DFT results

Compound, Symmetry, System, Method, Remark, "Relaxation volume (charge state +1, electron reservoir at the VBM) [Å3]", "Charge-state +1 relaxation volume, Fermi level pinned to the conduction band edge [Å3]"
monoclinic hafnium dioxide, P2₁/c, "Sn-Y pair (Sn_{Hf}–Y_{Hf}), lowest-energy structure taken separately for each charge", DD-r2SCAN, not checked against measurements, 9.9, 11.1